| crystal | symmetry | functional | volume [Å³ per atom] |
|---|---|---|---|
| GaAlBN3 | Imm2 | PBEsol | 9.1 |